Computed values

## antipolar o-Hf0.5Zr0.5O2 (Pbca) with 6.25% of cation sites occupied by La and 6.25% by P, stress-free, Hf14Zr14La2P2O64 SQS supercell, one configuration
r2SCAN+rVV10 results
effective coordination number (ECN) of La: 6.8
mean bond distance of La to its bonded neighbours: 2.409 angstrom
effective coordination number (ECN) of Hf: 6.5
mean bond distance of Hf to its bonded neighbours: 2.123 angstrom
effective coordination number (ECN) of Zr: 6.5
mean bond distance of Zr to its bonded neighbours: 2.145 angstrom

## polar o-ZrO2 with 6.25% of the cations replaced by La and 1.56% of the O sites left vacant as compensation, in-plane lattice fixed to the polar phase's (111) plane at -3% biaxial strain, most stable orientation of this phase, one Zr30La2O63 special quasirandom structure
r2SCAN+rVV10 results
effective coordination number (ECN) of La: 7.1
mean bond distance of La to its bonded neighbours: 2.397 angstrom
effective coordination number (ECN) of Zr: 6.5
mean bond distance of Zr to its bonded neighbours: 2.122 angstrom
effective coordination number (ECN) of O: 3.3
mean bond distance of O to its bonded neighbours: 2.128 angstrom